ZnInAlO₄ (Cmcm) by r²SCAN → Fröhlich α (electrons) 1.49, polaron binding energy for electrons 93 meV, polaron mass for electrons 0.37 m_e, hole Fröhlich coupling constant 3.90, Eb (hole polaron) 260 meV, average energy of the polar longitudinal-optic modes 61 meV
InAl₃(BO₃)₄ (R32), at a temperature of 600 K by r²SCAN → median MFP of heat-carrying phonons 9.9 nm, median heat-carrier speed 4.1 km s⁻¹, median relaxation time of heat-carrying phonons 2.4 ps